{"compound": "Pt₂Nb₃Mo₃", "space_group": "No. 155", "method": "LAK", "remark": "doubtful: it includes the strain energy of another functional's geometry", "formation energy from the elements [eV atom⁻¹]": -0.30}
{"compound": "Tl2HSI", "space_group": "P4mm", "method": "PET-OMat-S (machine-learned potential)", "formation energy from the elements [eV atom⁻¹]": -0.46}
{"compound": "TaSc₂Mg", "space_group": "No. 65", "method": "PET-MAD-S 1.6 (machine-learned potential)", "formation energy from the elements [eV atom⁻¹]": 0.04}
{"compound": "Ni₂La₂GeAs", "space_group": "No. 187", "method": "SevenNet-l3i5 (machine-learned potential)", "formation energy from the elements [eV atom⁻¹]": -0.91}
{"compound": "Sr2Ir3Rh", "space_group": "R-3m", "method": "r²SCAN", "formation energy from the elements [eV atom⁻¹]": -0.32}
{"compound": "Sn₂GeSi₇", "space_group": "No. 44", "method": "PBEsol", "formation energy from the elements [eV atom⁻¹]": 0.09}
{"compound": "Al₄AsBi₃", "space_group": "No. 215", "method": "SevenNet-0 (machine-learned potential)", "formation energy from the elements [eV atom⁻¹]": -0.05}
{"compound": "InLi₂NaP₂", "space_group": "No. 164", "method": "PET-OMat-S+D3(BJ) (machine-learned potential)", "formation energy from the elements [eV atom⁻¹]": -0.42}
{"compound": "Ru₃WSi₂", "space_group": "No. 123", "method": "r²SCAN", "formation energy from the elements [eV atom⁻¹]": -0.47}
{"compound": "Sr₃Li₄Ge₂N₆", "space_group": "No. 12", "method": "BEEF-vdW", "formation energy from the elements [eV atom⁻¹]": -0.61}
{"compound": "CdTlAs3O6", "space_group": "R3", "method": "vdW-DF", "formation energy from the elements [eV atom⁻¹]": -1.10}
{"compound": "RhAsS", "space_group": "P213", "method": "r²SCAN", "formation energy from the elements [eV atom⁻¹]": -0.75}